Computed values

PBE0-D3(BJ) gives the gas-phase reaction ZnH(NMe2) → Zn(NMe2) + H a Zn-H bond length to the leaving ligand in the reactant of 1.502 Å, a Σ(Wiberg-Mayer bond orders) to the leaving ligand of 0.64, a k_rel (relaxed force constant) of the bond undergoing dissociation of 239 N/m, a q_Bader(leaving ligand) in the reactant of -0.32 e and an electronic dissociation energy to frozen fragments of 345 kJ/mol.